Within DFT (PBEsol), TaCo2 (space group Cmcm) (on the lattice of TaRh2) is found to have a net magnetization of 0.22 Bohr magnetons per atom.

SiMnSe4 (space group C2/m) (on the lattice of TiMnSe4) was studied in optPBE-vdW, where its net magnetization equals 0.48 Bohr magnetons per atom.